First-principles data

Within DFT (PBEsol), ordered SnAs$_{0.25}$P$_{0.75}$ (Pm$\bar{3}$m) is found to have a theoretical density of 6.189 g/cc, a ⟨d$_{NN}$⟩ of 2.783 angstrom, an a-axis lattice constant of 5.566 angstrom and a Sn-site bond length averaged over the 6 nearest neighbours of 2.783 angstrom.